DFT results

Formula, System, Functional, "Ge-O distance at the transition state (a bond that the reaction forms, shorter of two) [Å]", "Ge-O distance at the transition state (a bond that the reaction forms, longer of two) [Å]", Ge-Ge distance at the transition state (a bond that the reaction breaks) [Å], O-N distance at the transition state (a bond that the reaction breaks) [Å], Lower bound on the transition state's imaginary frequency [cm-1]
hydrogen-terminated germanium (111) with one Ge-H bond per top-layer atom, "etch step (*Ge)3GeH + N2O(g) → (*Ge)2GeH-O-*Ge + N2(g) (N2O inserting O into the Ge-Ge back bond), in-plane cell area of 1.25 nm²", r2SCAN+rVV10, 2.20, 2.35, 2.61, 1.47, 811